Calculated properties

We ran PBEsol ΔSCF on r²SCAN+rVV10 geometries on a surface Cu atom (bonded to 9 Cu, and to Si of the adsorbate; level with the adsorbate-free surface's top heavy atom; one of 2 alike) beside reacted Si2Cl6 (split into Cl5Si2 (on Cu) and Cl (on Cu)) on uncovered (111) face of copper (at a coverage of 1.14/nm²) (remark: its lab check passed, but had no case like this; other products may be lower) and found that its E_B(Cu 2p3/2) (E_F = 0, calibrated to one experimental line) is 932.93 eV and its ΔBE(Cu 2p3/2) vs. the substrate peak is 0.12 eV.